Simulation summary

crystal	space group	functional	conduction-band effective mass [mₑ]
Na5AuO2(CO3)	Pmm2	DFT-r2SCAN	0.91
Rb2HgZnF6	Fm-3m	DFT-r2SCAN	0.47
CaLaFeCrO6	Pc	r2SCAN+U	17.00
Rb2U3HfO12	R-3m	DFT-r2SCAN	17.00
BiGaSnO5	C2/c	DFT-r2SCAN	0.86
KIBr	C2/m	r2SCAN+rVV10	1.10
UOICl	R3m	r2SCAN+rVV10	4.70
Cs5FeO4	P21/c	r2SCAN+U+rVV10	0.48